PBEsol gives B1 MgTe a lattice thermal conductivity at 300 K, averaged over x, y and z of 5.638 W m⁻¹ K⁻¹ and an average lattice thermal conductivity of the isotopically pure crystal at 300 K of 5.758 W m⁻¹ K⁻¹.
PBEsol predicts that Rb₂La₂SSe₃ in P3m1, #156 has a directionally averaged hole effective mass (harmonic mean) of 0.818 m_e, a Hill-averaged shear modulus G_H of 19.92 GPa, a Hill-averaged Young's modulus of 50.35 GPa, an elastic stiffness coefficient c11 of 66.81 GPa and an elastic stiffness coefficient c12 of 24.59 GPa.
rev-vdW-DF2 predicts that LaInSe₃ in P2₁/m, #11 has a directionally averaged hole effective mass (harmonic mean) of 0.764 m_e.
MACE-MPA-0 (machine-learned potential) predicts that Fe₃Sn₂Pb in P-6m2, #187 has a cell volume per atom of 19 Å³/atom.
PBEsol gives Ti₂InN in R3m, #160 a cell volume per atom of 14 Å³/atom.
SG4 predicts that GeSi₃ in R-3, #148 (-0.5% uniaxial strain parallel to [0001]) has a cell volume per atom of 18 Å³/atom.
optB86b-vdW gives BaSeSO6 in R3 (remark: doubtful: it includes the strain energy of another functional's geometry) a ΔH_f of -1.5 eV/atom.
r2SCAN gives V3RuN in Pm-3m a computed electronic band gap of 0.0 eV.
PET-OMat-S (machine-learned potential) gives NiMgGa in Amm2, #38 a ΔH_f of -0.3 eV/atom.
HSE06 predicts that Li₂PbGeS₃Se in Cm, #8 (-2% (010) biaxial strain) has a computed electronic band gap of 2.8 eV.
SevenNet-0 (machine-learned potential) predicts that PdAg₂ in P-3m1, #164 (remark: without LO-TO splitting) has a highest-frequency Γ mode without LO–TO splitting of 148 cm⁻¹.
HSE06 predicts that HfMoC in Fmmm, #69 has a cell volume per atom of 13 Å³/atom.
PBEsol gives CsGeSbBr₆ in P312, #149 a Hill-averaged shear modulus G_H of 3.66 GPa, a Hill-averaged Young's modulus of 9.97 GPa, an elastic stiffness coefficient c11 of 20.34 GPa, an elastic stiffness coefficient c12 of 12.60 GPa and an elastic stiffness coefficient c13 of 9.24 GPa.
HSE06 predicts that BaZnO₂ in Cmcm, #63 has a computed electronic band gap of 3.8 eV.
RPA@r2SCAN gives BaSrSn₂N₄ in I-4, #82 (remark: doubtful: the cell and its end members may not have kept one structure) an energy relative to the composition-weighted average of BaSnN₂ and SrSnN₂ in their I-42d forms of 12.99 meV per atom.
MACE-MPA-0 (machine-learned potential) gives NbCu₂ in I4/mmm, #139 (at the lattice parameters of NbNi₂) (remark: without LO-TO splitting) a highest-frequency Γ mode without LO–TO splitting of 254 cm⁻¹.
LDA gives Sn₃GeTe₄ in P3m1, #156 (remark: doubtful: it includes the strain energy of another functional's geometry) an energy relative to the composition-weighted average of GeTe and SnTe in their P3m1 forms of 4.614 meV per atom.
r2SCAN gives In₃BP₃As in R3m, #160 a density of 4.732 g cm⁻³, an average nearest-neighbour interatomic distance of 2.359 Å, a cell parameter a of 4.001 Å, a lattice constant c of 39.73 Å and a ⟨d⟩ from the B site to its 4 NNs of 2.274 Å.
PET-MAD-S 1.6 (machine-learned potential) gives MgCdZn3O5 in Imm2 a cell volume per atom of 13 Å³/atom.
r2SCAN gives Hf₃Ge₃N₈ in R-3m, #166 (+1.5% (11-20) biaxial strain) a frequency of the lowest Γ-point optical mode (negative values denote imaginary frequencies) of 82.05 cm⁻¹, a relative permittivity ε_r (electronic contribution, averaged over directions) of 7.799 and a directionally averaged long-wavelength refractive index of 2.793.
vdW-DF-cx gives MgPd2Ga in P4/mmm a frequency of the lowest Γ-point optical mode (negative values denote imaginary frequencies) of 111.2 cm⁻¹.
PET-MAD-S 1.6 (machine-learned potential) predicts that NaN₃ in I4/mcm, #140 has a Hill-averaged shear modulus G_H of 16.48 GPa, a Hill-averaged Young's modulus of 42.15 GPa, an elastic stiffness coefficient c11 of 62.28 GPa, an elastic stiffness coefficient c12 of 48.16 GPa, an elastic stiffness coefficient c13 of 5.19 GPa and an elastic stiffness coefficient c33 of 56.04 GPa.
PET-OMat-S (machine-learned potential) predicts that tetragonal SiS₂ in I-42d, #122 (+0.5% uniaxial strain parallel to [100]) has an E(ε) − E(0) of 0.052 meV per atom and a σ_uniaxial (tensile > 0) of 0.148 GPa.
revTPSS predicts that Ni₂Cu₃Al₃ in P-62m, #189 has a ΔH_f of -0.3 eV/atom.